DFT results

Formula, Symmetry, System, Theory, Remark, Result
ZrSi3O8, "Fmm2, orthorhombic", -, rigid-ion Morse (force field), -, volume per atom 21.2 Å3/atom
Li2P3, "C2/m, monoclinic", under 4.5 GPa, PET-OMat-S+D3(BJ) (machine-learned potential), -, volume per atom 16.5 Å3/atom
Mg4VN4, P-43m, spins alternating (111) planes, PBEsol, -, volume per atom 12.1 Å3/atom
CdSn2As2, "R-3m, rhombohedral", -, LDA, without LO-TO splitting, highest Γ-point phonon frequency 183 cm⁻¹
TiSiC2, R3m, +2% biaxial strain in the (0001) plane, PBEsol, -, lowest optical phonon frequency at Γ (imaginary shown as negative) 175.3 cm⁻¹; mean clamped-ion dielectric constant 13.10; long-wavelength refractive index n∞ averaged over polarisation directions 3.620
VAl2Ge, "P4/mmm, tetragonal", -, r2SCAN, -, net magnetic moment μ 0.39 μ_B/atom
CaZn3O4, "Amm2, orthorhombic", "biaxially strained by +2% in the (010) plane, cell otherwise fixed", mBJ, -, directionally averaged hole effective mass (harmonic mean) 1.512 m₀
MgO, Fm-3m, "+2.4% biaxial strain in the (001) plane, other dimensions held", GLLB-SC, -, directionally averaged hole effective mass (harmonic mean) 1.098 m₀
Mn3ZnN, "Pm-3m, cubic", -, PBE, doubtful: it includes the strain energy of another functional's geometry, E_f -0.15 eV per atom
MgSnSiO5, "Amm2, orthorhombic", +0.8% [001] uniaxial strain, PBE, -, computed Eg 2.10 eV
MgHg4S5, I-4m2, -, PET-OMat-S (machine-learned potential), -, Voigt–Reuss–Hill shear modulus 17.08 GPa; modulus of elasticity (Hill average) 46.00 GPa; stiffness matrix element C11 79.78 GPa; stiffness matrix element C12 28.03 GPa; stiffness matrix element C13 43.88 GPa; stiffness matrix element C33 59.73 GPa
Al3NP2, P3m1, +3% biaxial strain in the (0001) plane, GW (G0W0@LDA), -, computed min. direct gap 0.853 eV